First-principles data

compound  symmetry  method  average volume per atom [Å³ per atom]
NbZnPt2  P4/mmm  PET-OMat-S (machine-learned potential)  16